Computed values

| Compound | Space group | Case | Theory | Remark | Result | lab value |
|---|---|---|---|---|---|---|
| TaPt2S5Te | Cm | - | rev-vdW-DF2 | - | volume 20.6 Å³/atom | - |
| MgHgZn2Se4 | I-4 | - | PET-MAD-S 1.6+D3(BJ) (machine-learned potential) | - | formation energy -0.85 eV/atom | - |
| MgZn2SSe2 | Imm2 | - | DD-r2SCANH | - | calculated widest gap near the Fermi level 3.489 eV; calculated gap between filled and empty levels 3.489 eV | - |
| Hf3ZrC4 | P4/mmm | neutral C vacancy defect (next to 5 Hf and 1 Zr), 32-atom supercell | DFT-PBEsol | - | density of states within about 0.4 eV of the Fermi level 0.195 states/eV per atom | - |
| SrAu2In (10-10) surface | P6_3/mmc | 12.4 Å thick layer | DFT-HSE06 | - | work function 3.19 eV | - |
| SrPtIn (10-10) surface | P-62m | 6.6 Å thick layer | DFT-r2SCAN | - | work function 2.59 eV | - |
| Mg2Zn3Se5 (100) surface | I-4m2 | 6.1 Å thick layer | DFT-HSE06 | - | calculated band gap 2.85 eV | - |
| LaAg5Zn7 | C2 | neutral Zn vacancy defect (next to 5 Ag, 2 La and 5 Zn), 26-atom supercell | DFT-HSE06 | - | density of states within about 0.4 eV of the Fermi level 0.367 states/eV per atom | - |
| Na2MgCoF6 | R3 | - | MACE-MPA-0 (machine-learned potential) | - | shear modulus (Hill average) 32.10 GPa; Young's modulus (Hill average) 82.84 GPa; elastic constant C11 117.2 GPa; elastic constant C12 49.45 GPa; elastic constant C13 46.03 GPa; elastic constant C33 84.06 GPa | - |
| Au2Zn2In | I4/mmm | neutral In vacancy defect, 25-atom supercell, elemental reference states | DFT-HSE06 | doubtful: it includes the strain energy of another functional's geometry | formation energy 0.75 eV | - |
| PdTe5 (100) surface | P2/m | 15.3 Å thick layer | DFT-PBEsol | - | density of states within about 0.2 eV of the Fermi level 0.583 states/eV per atom | - |
| kyanite (Al2SiO5) | P-1 | - | r2SCAN+rVV10 | - | formation energy -3.27 eV/atom | formation enthalpy = -2591.7 kJ/mol (kyanite, 298.15 K) |
| Ba2Zn | I4/mmm | - | vdW-DF3-opt1 | doubtful: it includes the strain energy of another functional's geometry | formation energy -0.16 eV/atom | - |
| Ir3Pt (110) surface | P4/mmm | 5.8 Å thick layer | DFT-PBEsol | - | surface energy 2.98 J/m2 | - |
| ThBrCl | P21/m | S substituting for Br, 1 in 8 | rMS-RPBEl | - | density of states within about 0.4 eV of the Fermi level 0.456 states/eV per atom | - |
| Ba8Ga3FeSe4 | Cm | - | SevenNet-l3i5 (machine-learned potential) | - | elastic Debye temperature 155.4 K | - |
| MgZrGa2 | P4/mmm | neutral Ga vacancy, 32-atom cell | DFT-r2SCAN | - | density of states within about 0.4 eV of the Fermi level 0.309 states/eV per atom | - |
| Zn4SSe2Te | Amm2 | neutral Zn vacancy defect (next to 2 Se and 2 Te), 32-atom supercell | DFT-r2SCAN | - | mean outward shift of the defect site's first shell of neighbours -0.237 Å; largest shift of a host atom 0.365 Å | - |
| ZrMoN | P4/nmm | - | DFT-HSE06 | - | density of states within about 0.2 eV of the Fermi level 0.311 states/eV per atom | - |
| MgZnCd4S2Se4 | Cm | - | DFT-HSE06 | - | energy of mixing from MgZn5S2Se4 and MgCd5S2Se4 in the Cm structure 3.638 meV/atom | - |
| YFeB | P4/nmm | neutral Y-on-Fe antisite, 24-atom cell | PBEsol+DMFT | - | largest lasting moment of a d shell in the paramagnet 0.855 μB; largest instantaneous moment of a d shell 1.921 μB | - |
| alpha-Rb2Te (001) surface | - | 10.9 Å thick layer | DFT-r2SCAN | - | ionization potential 3.24 eV | Rb2Te (phase not stated): ionisation energy = 3.7 eV (photoemission threshold) |
| BaMnFeAs2 | I-4m2 | Cd replacing Mn, site fraction 1/5 | MACE-MPA-0 (machine-learned potential) | - | substitution energy 1.23 eV | - |
| Ge3Se2Te (010) surface | P2_1/m | 10.1 Å thick layer | DFT-PBEsol | - | electron affinity 4.39 eV | - |